Within r²SCAN, RbGeO (I4/mmm) is found to have a volume of 26.5 Å³ per atom.

In experiments on unstrained Co (phase not stated), the band gap is 0 eV (a metal, no gap). Within PBEsol, Co (P4132) (-1.2% biaxial strain in the (001) plane) is found to have a calculated band gap of 0.00 eV.

Mo3S4Te2 (P3m1) was studied in r2SCAN+D3(BJ), where its formation energy equals -0.72 eV per atom.

Cu2Bi2ZrO4Se2 (I4/mmm) was studied in rev-vdW-DF2, where its calculated smallest direct gap equals 0.681 eV.

Within r²SCAN, Nb2MoGa2 (P4/mbm) is found to have a density of states within about 0.2 eV of the Fermi level of 0.329 states/eV per atom.

Within r²SCAN, TaZrW2C3 (R3m) is found to have a volume of 12.3 Å³ per atom.

VMoB2 (Cc) was studied in PET-OMat-S (machine-learned potential), where its transverse speed of sound in a polycrystal equals 5.267 km/s and its elastic Debye temperature equals 810.9 K.

TlFeSe2 (C2/m) (-3% uniaxial strain along [010]) was studied in MACE-MPA-0 (machine-learned potential) (remark: not the ground state), where its energy relative to the unstrained cell equals 2.719 meV/atom and its uniaxial stress, positive in tension equals -1.196 GPa.

ZnSe (zinc selenide) (Fm-3m) (at 2 GPa) was studied in PBEsol, where its density of states within about 0.2 eV of the Fermi level equals 0.341 states/eV per atom and its mean Fermi velocity equals 5.012 10⁵ m/s.

Within r²SCAN, MgMn4Se2Te3 (I-4m2) is found to have a net magnetic moment of 2.00 μB per atom.

Within PET-OMat-S (machine-learned potential), ScRhCoSi2 (C2) (+0.5% uniaxial strain along [100]) is found to have an energy relative to the unstrained cell of 0.282 meV/atom and a uniaxial stress, positive in tension of 1.202 GPa.

Cd3ZnSe3Te (Pm) was studied in PBEsol, where its mean electron effective mass equals 0.06 electron masses.

CdPb4S3Se2 (I4/mmm) was studied in PBEsol, where its calculated band gap equals 0.56 eV.

Ca2H3Br (P-3m1) was studied in HSE06, where its calculated smallest direct gap equals 2.855 eV.

Na5PO4Te (P4/nmm) was studied in HSE06, where its calculated smallest direct gap equals 3.739 eV.

InPS2Se2 (P1) was studied in rev-vdW-DF2, where its bulk modulus equals 24 GPa.

Within HSE06, rhombohedral BiAlO3 (-0.5% biaxial strain in the (11-20) plane) is found to have a volume of 11.0 Å³ per atom.

Within PET-OMat-S (machine-learned potential), CuCo2CrO4 (C2/m) (+0.8% biaxial strain in the (001) plane) is found to have an energy relative to the unstrained cell of 1.122 meV/atom and a mean in-plane stress, positive in tension of 2.260 GPa.

Zr2PtNiSi4 (Cmc21) (Cmc21 order with 100% unlike pairs) was studied in revTPSS, where its density of states within about 0.4 eV of the Fermi level equals 0.511 states/eV per atom.

Within PET-MAD-S 1.6 (machine-learned potential), Ca2OS (I-42d) is found to have a lowest optical phonon at the zone centre (negative if imaginary) of 106.1 cm⁻¹.

Within HSE06, Cu2HgSnS2Se2 (C2) is found to have a calculated band gap of 0.54 eV.

Sr4Ir4Ga2SnGe (I4mm) was studied in PET-OMAD-S (machine-learned potential), where its bulk modulus equals 51 GPa.

Within MS-PBEl, CuAl2O4 (copper aluminate) (P-42m) is found to have a density of states within about 0.2 eV of the Fermi level of 0.492 states/eV per atom, a spin polarisation near the Fermi level of -100 % and a largest spin moment on one atom of 0.637 μB.

Experimentally, unstrained Ba2YFe3O8 (P4/mmm) has an ordered moment of 3.8 μB (for Fe, 10 K, neutron diffraction). Within PBEsol, Ba2YFe3O8 (P4/mmm) (-2.25% biaxial strain in the (100) plane, other dimensions held) is found to have a density of states within about 0.4 eV of the Fermi level of 0.407 states/eV per atom, a spin polarisation near the Fermi level of -53.01 % and a largest spin moment on one atom of 3.016 μB.

TiMo3Se2Te6 (P3m1) was studied in vdW-DF2, where its volume equals 28.5 Å³ per atom.

Mo4Cu3 (Fmmm) (+2.4% uniaxial strain along [001]) was studied in HSE06, where its calculated band gap equals 0.00 eV.

Within HSE06, HfZrCu2Ga2 (P-6m2) (P-6m2 order with 25% unlike pairs) is found to have a calculated band gap of 0.00 eV.

Within r²SCAN, LuMnRuGe2 (I-4m2) is found to have a net magnetic moment of 0.57 μB per atom.

InGa3Al2N6 (R3) (-3% biaxial strain in the (11-20) plane, other dimensions held) was studied in PET-OMat-S (machine-learned potential), where its energy relative to the unstrained cell equals 28.32 meV/atom and its mean in-plane stress, positive in tension equals -13.42 GPa.

Within EAM (force field), Ti2MoNi (P4/mmm) (on the lattice of Ti2MoPd) is found to have an elastic constant C44 of 68.15 GPa, a Poisson's ratio (Hill average) of 0.304, a longitudinal speed of sound in a polycrystal of 5.266 km/s, a transverse speed of sound in a polycrystal of 2.794 km/s and an elastic Debye temperature of 364.1 K.

Within LDA, NaNbS2 (P-6m2) is found to have a mean electron effective mass of 0.52 electron masses.

Within PET-OMat-S (machine-learned potential), Nb2GaC MAX phase (P63/mmc) (+1.6% uniaxial strain along [11-20]) is found to have a volume of 14.9 Å³ per atom.